Computed values

* A15 chromium metal, substitutional vanadium (14-fold site), 1 of 32 replaced: r2SCAN+rVV10 substitution energy -0.1 eV
* tetragonal CsZn4As3 (space group P4/mmm), substitutional Ra on the Cs site, 1 of 4 replaced: OFR2 (remark: doubtful: it includes the strain energy of another functional's geometry) substitution energy -0.6 eV
* monoclinic BaSiP2O8 (space group C2/m), substitutional Sb on the P site, 1 of 8 replaced: PBEsol+D3(BJ) (remark: doubtful: it includes the strain energy of another functional's geometry) substitution energy 5.6 eV
* orthorhombic Ba2In2O5 (barium indium oxide) (space group Ima2), substitutional Zn on the In site (6-fold site), 1 of 8 replaced: vdW-DF-C09 (remark: doubtful: it includes the strain energy of another functional's geometry) substitution energy 1.7 eV
* orthorhombic Y2PdCuAl4 (space group Amm2), substitutional Au on the Cu site, 1 of 4 replaced: DFT (LDA) (remark: doubtful: it includes the strain energy of another functional's geometry) substitution energy -1.1 eV
* CsGeBiBr6 (space group P312), S substituting for Br, 1 in 18: DFT-PBEsol substitution energy 1.7 eV
* tetragonal MgCd2Hg2S5 (space group I-4m2), substitutional Al on the Mg site, 1 of 5 replaced: DFT-HSE06 (remark: doubtful: it includes the strain energy of another functional's geometry) substitution energy 1.2 eV
* gamma-Ti3O5 (space group C2/c), Rh substituting for Ti (site 1 of 2), 1 in 12: DFT-HSE06 (remark: doubtful: the cell isn't fully relaxed) substitution energy 5.0 eV
* hexagonal Ba3FeN3 (space group P63/m), substitutional B on the N site, 1 of 12 replaced: MACE-MPA-0 (machine-learned potential) substitution energy 3.0 eV
* trigonal Ba3SrPt2O9 (space group P-3m1), substitutional Cs on the Ba site (9-fold site), 1 of 6 replaced: vdW-DF-cx (remark: doubtful: it includes the strain energy of another functional's geometry) substitution energy 3.9 eV
* tetragonal Y4Rh3Pd (space group P4/mmm), substitutional Pt on the Rh site (site 3 of 3), 1 of 12 replaced: MACE-MPA-0 (machine-learned potential) substitution energy -0.7 eV
* orthorhombic Sr2Mg4Sn3Ge (space group C222), substitutional Sb on the Sn site (4-fold site), 1 of 9 replaced: DFT-PBEsol substitution energy -0.3 eV
* Mg2Ge3O8 (space group P63mc), Cu substituting for Mg (4-fold site), 1 in 4: r2SCAN+D3(BJ)-ATM substitution energy 5.3 eV
* tetragonal Ta4Mo3 (space group I4/mmm), substitutional Zr on the Ta site (14-fold site), 1 of 20 replaced: N12 (remark: doubtful: it includes the strain energy of another functional's geometry) substitution energy 0.7 eV
* Nb8CN3 (space group P-3m1), O substituting for N (site 2 of 2), 1 in 12: DFT-r2SCAN substitution energy -0.6 eV
* orthorhombic SiSn (space group Pmna), substitutional Ga on the Sn site, 1 of 16 replaced: DFT-PBEsol substitution energy -0.4 eV